K2MgGeS4 (I-42m), (100) surface, 3.8 Å film
functional: PBEsol
E_vac − E_CBM: 3.17 eV

Y4Bi3 (#220), neutral Bi antisite on the Y site, cell size N_atoms = 28
functional: PBEsol
average DOS within approximately ±0.4 eV of the Fermi level: 0.848 states/eV per atom

Ca2MgPd3As4 (#115), substitutional Au impurity at the Pd site (4-fold site), site fraction 1/12
functional: TM
remark: doubtful: it includes the strain energy of another functional's geometry
substitution energy: 0.54 eV

Mg4HfZr3Cu3AgIn4 (#160)
functional: r2SCAN
remark: doubtful
average DOS within approximately ±0.4 eV of the Fermi level: 0.462 states/eV per atom

HPbOI (#12), ultrathin sheet, 1 ML
functional: r2SCAN+rVV10
E_vac − E_CBM: 2.93 eV

elpasolite K2LiAlH6, substitutional Sr impurity at the K site, site fraction 1/8
functional: LAK
remark: doubtful
substitution energy: 0.59 eV

CaCo2SiP (I4mm), neutral Si vacancy, 25-atom cell, from the pure elements
functional: HSE06
remark: doubtful: it includes the strain energy of another functional's geometry
ΔE_f: 2.98 eV

calcium metastannate, (110)-cut slab, ~12 Å thick, indexed on the ordered crystal's axes, outermost Ca replaced by Sr
functional: HSE06
remark: doubtful: the cells may differ in a second way, such as a distortion that only some of them made, so their differences needn't come from the stated change
calculated band-gap energy: 3.46 eV

Zn2SnSi2O8 (C2/m)
functional: MS1
calculated largest gap near E_F: 2.101 eV
calculated E_gap (HOMO-LUMO): 2.101 eV

MgSc2Al9 (#123), neutral Al antisite on the Sc site, 48-atom cell, chemical potentials of the pure elements
functional: BEEF-vdW
remark: doubtful: it includes the strain energy of another functional's geometry
ΔE_f: 2.18 eV

Sb4Te3 (#166), substitutional Cd impurity at the Sb site (3-fold site), site fraction 1/16
functional: PBEsol
unit cell dimension a: 4.288 Å
lattice parameter c: 40.17 Å
average nearest-neighbor distance at the 3-coordinate dopant site: 2.901 Å
change in cell volume per atom: -1.527 %

Pt7Ag5 (#10), neutral Pt vacancy (next to 7 Ag and 5 Pt), cell size N_atoms = 24
functional: PBEsol
average DOS within approximately ±0.4 eV of the Fermi level: 0.842 states/eV per atom

CsYbS2 (P63/mmc), Br substituting for S, 1 in 16
functional: r2SCAN
unit cell dimension a: 4.080 Å
lattice parameter c: 16.03 Å
average nearest-neighbor distance at the 3-coordinate dopant site: 2.975 Å
change in cell volume per atom: 1.373 %

MnSe2O5 (#15), neutral Se self-interstitial, 32-atom cell, chemical potentials of the pure elements
functional: r2SCAN
ΔE_f: 2.99 eV

Ca3CuN2O (#123)
functional: MACE-MPA-0 (machine-learned potential)
volume: 15.2 Å^3/atom

CdZn2Se2Te (#156), neutral Zn vacancy (next to 1 Se and 3 Te), cell size N_atoms = 24
functional: HSE06
calculated largest gap near E_F: 1.408 eV
calculated E_gap (HOMO-LUMO): 0.000 eV

LaVNiP2 (#119), substitutional Ca impurity at the La site, site fraction 1/5
functional: PBEsol+DMFT
largest lasting magnetic moment of any d shell in the paramagnetic regime: 0.763 μB
maximum instantaneous local moment of a d shell: 1.998 μB

YRhZn (#157), neutral Rh antisite on the Y site, cell size N_atoms = 27
functional: HISS
average DOS within approximately ±0.4 eV of the Fermi level: 0.343 states/eV per atom

calcium iridate (#62), (001) facet, 5.3 Å thick film
functional: r2SCAN
vacuum work function: 4.70 eV

NiAgCu2 (#160)
functional: MACE-MPA-0 (machine-learned potential)
lowest Γ-point phonon frequency excluding acoustic modes (imaginary reported as negative): 62.15 1/cm

AgBiF4 (#123)
functional: PBEsol+D3(BJ)
volume: 14.7 Å^3/atom

ZrVAg (P4/nmm)
functional: PBEsol
ΔH_f: -0.02 eV/atom

CuPS (#62)
functional: LDA
average DOS within approximately ±0.4 eV of the Fermi level: 0.113 states/eV per atom

Ba3SrAu2O (#71)
functional: PBEsol
ΔH_f: -1.14 eV/atom

Ta4FeP (#124), neutral Fe antisite on the Ta site, cell size N_atoms = 24
functional: PBEsol
average DOS within approximately ±0.4 eV of the Fermi level: 0.847 states/eV per atom
electron spin polarization in an energy window around E_F: -2.46 %
net μ_spin per cell: 0.810 μB
largest local spin magnetic moment μ_spin: 1.332 μB

MgTa3B8 (#191), substitutional Ca impurity at the Mg site, site fraction 1/4
functional: MVS
average DOS within approximately ±0.4 eV of the Fermi level: 0.229 states/eV per atom

FePtNi2 (P4/mmm), Al substituting for Ni, 1 in 16
functional: PBEsol+DMFT
largest lasting magnetic moment of any d shell in the paramagnetic regime: 2.660 μB
maximum instantaneous local moment of a d shell: 2.850 μB

ZnIn3AsSe4 (#1), substitutional Hf impurity at the In site (site 2 of 3), site fraction 1/12
functional: vdW-DF-cx
remark: doubtful: it includes the strain energy of another functional's geometry
substitution energy: -0.04 eV

TlNiO3 (Pnma), (100) surface, 5.3 Å film
functional: PBEsol
vacuum work function: 5.65 eV

Co2Ni3Pt5Cu6 (#1)
functional: HSE06
calculated band-gap energy: 0.00 eV

MgZnAl4O8 (R3m), neutral Mg vacancy, 56-atom cell
functional: PBEsol+SOC
net μ_spin per cell: 2 μB
largest local spin magnetic moment μ_spin: 0.291 μB
max. abs. orbital moment on a single atom: 0.005 μB

AgBS2 (R3c)
functional: r2SCAN
Hill-averaged shear modulus G_H: 8.62 GPa
E_Hill: 23.77 GPa
second-order elastic constant C11: 67.58 GPa
second-order elastic constant C12: 36.19 GPa